Computed values

r2SCAN+U run on rubidium silver chromium fluoride (Rb₂AgCrF₆) (Fm3̄m, #225) finished: atomic volume = 16.0 Å³ per atom